Simulation summary

cubic Cu3Pt in Pm-3m, L12 structure; DFT (r2SCAN); net Bader atomic charge of Cu, site with 8 Cu plus 4 Pt nearest neighbors 0.22 e; net Bader charge of Pt on the site with 12 Cu nearest neighbors -0.67 e
orthorhombic Ni2Si in Pnma, vacancy-mediated migration of Cu, on Ni's site, paired with a vacancy of Ni, axes b < a < c; DFT (r2SCAN); QTAIM charge of Cu in the ground-state configuration 0.04 e; magnetic moment of Cu in the lowest-energy state 0 μB; relaxation volume in the lowest-energy state -3.1 Å^3; closest Cu-Si contact in the lowest-energy structure 2.39 Å; closest Cu-Ni contact in the lowest-energy structure 2.51 Å
monoclinic HfO2 in P2_1/c, defect pair of La incorporated on the Hf sublattice and Cu at an interstitial site, charge +2, atom: Cu with 4 O at 1.80 to 1.83 Å and 2 Hf at 2.58 to 2.61 Å, part of the defect; DFT (r2SCAN); ground-state Bader charge of Cu 1.13 e
orthorhombic ZrSi2 in Cmcm, diffusion of interstitial Cu, axes c < a < b; DFT (r2SCAN); QTAIM charge of Cu in the ground-state configuration -0.81 e; magnetic moment of Cu in the lowest-energy state 0 μB; relaxation volume in the lowest-energy state 11.1 Å^3; closest Cu-Si contact in the lowest-energy structure 2.27 Å; closest Cu-Zr contact in the lowest-energy structure 2.92 Å
tetragonal Ru2Al3 in I4/mmm, Cu incorporated on the Al sublattice, the lowest of the inequivalent sites; DFT (r2SCAN); Bader charge on Cu -0.53 e; magnetic moment on the Cu atom 0 μB; relaxation volume -2.6 Å^3; shortest Cu-Al interatomic distance 2.53 Å; shortest Cu-Ru interatomic distance 2.61 Å
tetragonal NbAl3 in I4/mmm, Cu incorporated on the Nb sublattice; DFT (r2SCAN); Bader charge on Cu -0.73 e; magnetic moment on the Cu atom 0 μB; relaxation volume -2.2 Å^3; shortest Cu-Al interatomic distance 2.65 Å
Mo in Im-3m, cleavage through a sheet of Cu on Mo sites in the (100) plane, 2.52 Cu per nm² or 1 per 4 primitive cells of the plane, neutral cell, cut between atomic planes 1.58 Å apart, with Cu on the relaxed surface after cleaving; DFT (r2SCAN) (remark: r2SCAN probably overstates the clean faces' magnetism); Bader charge on Cu -0.39 e; shortest Cu-Mo interatomic distance 2.617 Å; Cu height above the topmost host atom -0.01 Å
(101) face of alpha-cristobalite SiO2 carrying 4.9 hydroxyls per square nanometre as single silanols, Cu atom (in CHCuO2; bonded to 2 O and C, and to 2 O of the surface) of the adsorbed product of the step O-Cu(hfac)* + HCOOH → O-Cu(O2CH)* + Hhfac (earlier: Cu(hfac)2 binds at O-H and loses hfac as Hhfac), coverage 0.61 per nm²; r2SCAN on r2SCAN+rVV10 geometries (remark: the product may have lower forms); ground-state Bader charge of Cu 1.17 e; Cu local magnetic moment (spin part, ground state) 0.65 μB
adsorbate-free Cu (111) facet, surface Cu atom (bonded to 9 Cu, and to I of the adsorbate; level with the adsorbate-free surface's top heavy atom; one of 8 alike) beside reacted InI3 (split into In (on Cu) and 3 × I (on Cu)), coverage 1.14 per nm²; r2SCAN on r2SCAN+rVV10 geometries (remark: other products may be lower); ground-state Bader charge of Cu 0.05 e; Q_Bader of Cu (final state, incl. core-hole charge) 0.56 e; CLS_max − CLS_min for Cu 2p3/2 over like atoms (initial state) 0.14 eV